Crystal, Case, Functional, Remark, Charge state stable throughout the band gap of amorphous InGa3Zn2O8 [e]
C_i near the a-Al2O3/a-InGa3Zn2O8 interface, "0.8 Å into the amorphous InGa3Zn2O8 from interface 2, bonded to 1 Ga + 2 O at charge +2, bonded to 1 Ga + 1 In + 1 O at charge 0", HISS, one site in one model; shallow levels aren't counted; includes a wider rearrangement of the stack, 2